ordered Ga0.75Al0.25As (P3m1) was studied in PET-OMAD-S+D3(BJ) (machine-learned potential), where its elastic tensor component C44 equals 29.17 GPa, its isotropic Poisson ratio (VRH) equals 0.273, its Vickers hardness HV from an empirical formula equals 5.455 GPa, its polycrystalline longitudinal sound velocity equals 4.793 km s⁻¹, its aggregate shear-wave velocity VS equals 2.677 km s⁻¹ and its θD^el equals 316.4 K.
Within DFT (PBEsol), ordered PbSe0.5Te0.5 (R-3m) is found to have an average volume per atom of 30.8 Å3/atom.
ordered CuS0.5Se0.5 (P-6m2) was studied in DFT (PBE), where its elastic tensor component C44 equals -5.93 GPa.
Within DFT (PBE), HfO2 (hafnium oxide) (P4_2/nmc) (biaxially strained by +2% in the (001) plane) is found to have a calculated Eg^dir of 4.374 eV. In the lab, unstrained HfO2 (phase not stated) shows a smallest direct gap of 5.9 eV.